## Mn3Al2B2 in Cmmm, (100) surface, 4.3 Å film
PBEsol+DMFT results
computed band-gap energy: 0.00 eV

## cubic Laves phase LaAl2, substitutional gallium impurity at the aluminum site (Ga(Al)), site fraction 1/16
vdW-DF3-opt1 results
electronic density of states near the Fermi level (within about 0.4 eV): 0.610 states/eV per atom

## BaAu2GeTe4 in I222
DFT-r2SCAN results
formation energy per atom: -0.60 eV/atom

## Rh2ZnSn4 in #166, neutral antisite tin on the zinc sublattice (Sn(Zn)), 28 atoms per supercell, pure elements as reference
DFT-HSE06 results
remark: doubtful: it includes the strain energy of another functional's geometry
formation enthalpy: 0.11 eV